Computed values

- the gas-phase reaction Ge(tBu)4 → Ge(tBu)3 + tBu: PBE0-D3(BJ) initial-state Ge-C bond length for the ligand that is lost 2.036 angstrom, total Wiberg-Mayer bond index to the leaving ligand 0.84, relaxed force constant of the breaking bond 184 N/m, total Bader charge of the departing ligand in the reactant complex -0.35 e, vertical bond dissociation energy, electronic energy only 320 kJ/mol